MgPd6Te2 (P-62m); r²SCAN; real dielectric function ε1(633 nm): 2.0; ε2 at 633 nm: 25
La2Pt4Sb3As (P-4m2, #115); r²SCAN; real dielectric function ε1(633 nm): 3.4; ε2 at 633 nm: 17
SrCa2Mg (P4mm, #99); r²SCAN; real dielectric function ε1(633 nm): -7.0; ε2 at 633 nm: 4.6
CuAg2Zn (Imm2); r²SCAN; real dielectric function ε1(633 nm): -19; ε2 at 633 nm: 3.5
Zn4Ga (R-3m, #166); r²SCAN; real dielectric function ε1(633 nm): -33; ε2 at 633 nm: 16
Ca3Ni6PtB2 (R-3m, #166); r²SCAN; real dielectric function ε1(633 nm): -5.9; ε2 at 633 nm: 16
CaCu2 (Imma, #74); r²SCAN; real dielectric function ε1(633 nm): -9.8; ε2 at 633 nm: 17
Ca2AgAl (P4/mmm, #123); r²SCAN; real dielectric function ε1(633 nm): -6.6; ε2 at 633 nm: 7.7
LuCoGe2 (Cmcm, #63); r²SCAN; real dielectric function ε1(633 nm): 2.5; ε2 at 633 nm: 11
VAgAl (P4/nmm, #129); r²SCAN; real dielectric function ε1(633 nm): 7.4; ε2 at 633 nm: 22
Hf3TiAs2P2 (P3m1); r²SCAN; real dielectric function ε1(633 nm): 4.2; ε2 at 633 nm: 18
Hf2Zn3Ga (Fmmm); r²SCAN; real dielectric function ε1(633 nm): 3.8; ε2 at 633 nm: 17
La4RhPtBr2 (P2/m); r2SCAN+rVV10; real dielectric function ε1(633 nm): 2.1; ε2 at 633 nm: 6.4
NiTeS (P3m1); r2SCAN+rVV10; real dielectric function ε1(633 nm): -9.6; ε2 at 633 nm: 29
Sc3HfRu4 (R-3m, #166); r²SCAN; real dielectric function ε1(633 nm): 8.7; ε2 at 633 nm: 11
NiCu2Zn5 (I4/mmm, #139); r²SCAN; real dielectric function ε1(633 nm): -3.1; ε2 at 633 nm: 14
Sc4Ni3Si (Pmm2, #25); r²SCAN; real dielectric function ε1(633 nm): -3.4; ε2 at 633 nm: 18
Sc3AsP2 (P-3m1, #164); r²SCAN; real dielectric function ε1(633 nm): 8.7; ε2 at 633 nm: 13
SrAu2Zn3 (P6/mmm, #191); r²SCAN; real dielectric function ε1(633 nm): -14; ε2 at 633 nm: 12
ScPdSi (Pnma, #62); r²SCAN; real dielectric function ε1(633 nm): 2.0; ε2 at 633 nm: 18
YZn2Ge2 (Cmcm, #63); r²SCAN; real dielectric function ε1(633 nm): 3.8; ε2 at 633 nm: 26
ScZr2Ru5Si2 (P4/mbm, #127); r²SCAN; real dielectric function ε1(633 nm): 11; ε2 at 633 nm: 25
CaRh2Cu4 (I4/mmm, #139); r²SCAN; real dielectric function ε1(633 nm): -5.9; ε2 at 633 nm: 18
Zr5Ir2Bi2 (Cmce); r²SCAN; real dielectric function ε1(633 nm): 6.0; ε2 at 633 nm: 18
Ba2AgZn6Ga (C2/m, #12); r²SCAN; real dielectric function ε1(633 nm): -6.8; ε2 at 633 nm: 17
Ti2TeS2 (P21/m); r²SCAN; real dielectric function ε1(633 nm): 4.1; ε2 at 633 nm: 8.7
ScRu2Al (P4/mmm); r²SCAN; real dielectric function ε1(633 nm): -2.3; ε2 at 633 nm: 7.5
MgIr3Si7 (R-3c, #167); r²SCAN; real dielectric function ε1(633 nm): 15; ε2 at 633 nm: 12
ScRu2Si (Cmcm, #63); r²SCAN; real dielectric function ε1(633 nm): 3.5; ε2 at 633 nm: 17
HfZrCuIn (P4mm); r²SCAN; real dielectric function ε1(633 nm): -3.1; ε2 at 633 nm: 15
La4Ag3Sb8 (I-42m, #121); r2SCAN+rVV10; real dielectric function ε1(633 nm): 6.3; ε2 at 633 nm: 10
CoNi2Zn (Cmmm, #65); r²SCAN; real dielectric function ε1(633 nm): -9.7; ε2 at 633 nm: 21